{"formula": "non-crystalline In–Ga–Zn oxide with [In]:[Ga]:[Zn] = 2:3:1", "case": "O atom (bonded to 1 In and 3 Ga at 1.91 to 2.18 Å), pristine, quenched model 8", "xc": "r2SCAN meta-GGA", "remark": "such values missed their lab check; a learned potential made the glass", "quadrupole coupling C_Q of ¹⁷O [MHz]": -2.82, "field-gradient asymmetry η": 0.31}
{"formula": "non-crystalline In–Ga–Zn oxide with [In]:[Ga]:[Zn] = 2:1:3", "case": "O atom (bonded to 2 In and 1 Zn; 3.67 Å from the defect) at interstitial H (charge -1; as H on metal; nearest metals Zn at 1.7 Å, In at 1.9 Å, Zn at 2.9 Å, Zn at 3.4 Å and Ga at 3.5 Å)", "xc": "HSE06 on r2SCAN geometries", "remark": "such values missed their lab check; a learned potential made the glass; usually not the lowest form at this charge; includes a lasting rearrangement of the glass", "quadrupole coupling C_Q of ¹⁷O [MHz]": -5.25}
{"formula": "amorphous In-Zn oxide (In:Zn = 1:2)", "case": "O atom (bonded to 3 In and 1 Zn; to 2 In and 2 Zn without the defect; 3.05 Å from the defect) at an O vacancy holding one H (charge -1; as H on metal; the missing O was bonded to 4 Zn; nearest metals Zn at 1.6 Å, Zn at 1.6 Å, Zn at 1.8 Å, Zn at 2.1 Å and Zn at 3.3 Å)", "xc": "r2SCAN meta-GGA", "remark": "such values missed their lab check; a learned potential made the glass; it may ionize in a larger cell; metals trap two of the electrons, and in HSE06 such forms are almost never as stable as charge +1; the sign means little, as η is near 1", "quadrupole coupling C_Q of ¹⁷O [MHz]": -1.09, "field-gradient asymmetry η": 0.95}
{"formula": "gallium zinc oxide (amorphous, 1 Ga per 5 Zn)", "case": "O atom (bonded to 4 Zn at 2.01 to 2.06 Å), pristine, quenched model 4", "xc": "HSE06 on r2SCAN geometries", "remark": "such values missed their lab check; a learned potential made the glass", "quadrupole coupling C_Q of ¹⁷O [MHz]": -1.96}
{"formula": "non-crystalline In–Ga–Zn oxide with [In]:[Ga]:[Zn] = 3:1:2", "case": "O atom (bonded to 3 In and 1 Zn; 3.54 Å from the defect) at interstitial H (charge +1; as a hydroxyl; nearest metals In at 2.5 Å, Ga at 2.5 Å, In at 2.6 Å, In at 2.7 Å and Zn at 2.8 Å)", "xc": "HSE06 on r2SCAN geometries", "remark": "such values missed their lab check; a learned potential made the glass", "quadrupole coupling C_Q of ¹⁷O [MHz]": -2.69}
{"formula": "indium zinc oxide (amorphous, 1 In per 3 Zn)", "case": "O atom (bonded to 2 In and 2 Zn; 3.85 Å from the defect) at an O vacancy (charge +2; the missing O was bonded to 3 In and 1 Zn; nearest metals In at 2.0 Å, Zn at 2.3 Å, In at 2.4 Å, In at 2.7 Å and In at 3.5 Å)", "xc": "HSE06 on r2SCAN geometries", "remark": "such values missed their lab check; a learned potential made the glass; includes a lasting rearrangement of the glass", "quadrupole coupling C_Q of ¹⁷O [MHz]": 1.75}
{"formula": "gallium zinc oxide (amorphous, 1 Ga per 1 Zn)", "case": "O atom (bonded to 2 Ga and 1 Zn; 3.21 Å from the defect) at an O vacancy with one H 2.5 Å away (charge -1; as H on metal; the missing O was bonded to 1 Ga and 2 Zn; the metals nearest to the vacant site are Ga at 1.6 Å, Zn at 1.7 Å, Zn at 2.2 Å, Ga at 2.9 Å and Ga at 3.3 Å)", "xc": "LAK on r2SCAN geometries", "remark": "such values missed their lab check; a learned potential made the glass; metals trap two of the electrons", "quadrupole coupling C_Q of ¹⁷O [MHz]": -3.23}
{"formula": "non-crystalline In–Ga–Zn oxide with [In]:[Ga]:[Zn] = 1:3:2", "case": "O atom (bonded to 1 In, 1 Ga and 2 Zn at 1.86 to 2.24 Å), pristine, quenched model 6", "xc": "HSE06 on r2SCAN geometries", "remark": "such values missed their lab check; a learned potential made the glass", "quadrupole coupling C_Q of ¹⁷O [MHz]": 2.36}